Simulation summary

| Formula | Space group | System | Theory | Remark | Result |
|---|---|---|---|---|---|
| amorphous In-Ga-Zn oxide (In:Ga:Zn = 3:1:2) | - | O atom (bonded to 2 In, 1 Ga and 1 Zn; 3.73 Å from the defect) at an O vacancy (charge 0; the missing O was bonded to 3 In and 1 Ga; nearest metals In at 1.9 Å, In at 2.1 Å, In at 2.3 Å, Ga at 2.9 Å and Zn at 3.3 Å) | LAK on r2SCAN geometries | such values missed their lab check; a learned potential made the glass; the sign means little, as η is near 1 | ¹⁷O quadrupolar coupling constant C_Q -0.94 MHz |
| wurtzite gallium mononitride | No. 186 | complex formed by Mg replacing Ga and B replacing Ga, charge 0, C1 symmetry, local vibrational mode: the 2nd highest of 9 | r²SCAN | - | ¹¹B→¹⁰B isotope shift of the harmonic frequency for the defect's B atom 26.9 cm⁻¹; harmonic ¹⁴N → ¹⁵N isotope shift for an N atom 1.53 Å from the defect B atom -6.2 cm⁻¹ |